formula & space group & system & functional & remark & result \\
\hline
Zr$_2$HfSe$_6$ & R$\bar{3}$, #148 & 2D sheet, 1L & PBE & - & ionization potential 5.73 eV \\
BiSbS$_3$ & R3m, #160 & 2D sheet, layer count 3 & PBE+D3(BJ) & doubtful & electron affinity 5.18 eV \\